Simulation summary

Crystal  Space group  Theory  Calculated band-gap energy [eV]
tetragonal AsMg2Na2Sb  P4mm  r2SCAN meta-GGA  1.28